[optB88-vdW//rev-vdW-DF2] dissociation of adsorbed CH3C(CH2)OH into adsorbed CH3C(CH)OH and H on Ru(0001) (remark: the same calculation in rev-vdW-DF2 missed its lab check): transition-state energy relative to the adsorbed reactant = 0.29 eV, transition-state energy relative to the gas-phase reactant = -1.16 eV
[optB88-vdW//rev-vdW-DF2] NH3* → NH2* + H* on Mo(110) precovered with 2.7 N(CH3)2/nm², 1.12 nm² cell (remark: the same calculation in rev-vdW-DF2 missed its lab check on clean surfaces' barriers): transition-state energy relative to the adsorbed reactant = 0.62 eV, reverse activation barrier from the separately adsorbed products = 1.70 eV, ΔEa,app (covered − clean), with gas-phase reference states = 0.04 eV